crystal	space group	case	functional	remark	ionisation energy [eV]
hashemite (barium chromate)	-	(210) face, O-terminated, with O and BaCrO<sub>2</sub> beneath, from the bulk band edges	HSE	-	8.7
ThCr2Si2-type BaCu<sub>2</sub>S<sub>2</sub>	-	(001) face, terminated by a half layer of Ba, with S beneath, from the bulk band edges	r²SCAN	The ionisation energy lies outside the usual range, so it may be wrong	1.1
Sr<sub>2</sub>SiS<sub>4</sub>	P2<sub>1</sub>/m, No. 11	(011) face, SrS-terminated, with S beneath, from the bulk band edges	r²SCAN	-	5.4
tetragonal Ag₂CuTaTe₄ (100)	P4̄2m	terminated by half a layer of Ag over 2 Te, from the bulk band edges	r2SCAN+rVV10	-	4.3
chalcopyrite zinc tin nitride	-	(110) face, ZnSnN<sub>2</sub>-terminated, with ZnSnN<sub>2</sub> beneath, from the bulk band edges	r²SCAN	-	5.7
HfZr3O8	I-42m	(001) surface, ending in 2 O over HfZr, from the bulk band edges	HSE	-	9.0
AsPO<sub>5</sub>	P2<sub>1</sub>2<sub>1</sub>2<sub>1</sub>, No. 19	(001) face, terminated by 2 O, with As beneath, from the bulk band edges	r²SCAN	-	10.2
β-manganese selenide	-	(100) face, terminated by a half layer of Mn, with Se beneath, from the bulk band edges	r²SCAN	-	7.3
CaC2-type barium peroxide	-	(110) face, BaO<sub>2</sub>-terminated, with BaO<sub>2</sub> beneath, from the bulk band edges	HSE	-	4.3
FeAl<sub>2</sub>	Fddd, No. 70	(010) face, Al-terminated, with Fe beneath, from the bulk band edges	r²SCAN	-	4.9
Rb<sub>4</sub>CuSi<sub>2</sub>O<sub>7</sub>	P-1, No. 2	(01-1) face, O-terminated, with Rb beneath, from the bulk band edges	HSE	-	5.0
SnSb<sub>2</sub>Te<sub>4</sub>	R-3m, No. 166	(0001) face, Te-terminated, with Sb beneath, from the bulk band edges	HSE	-	4.7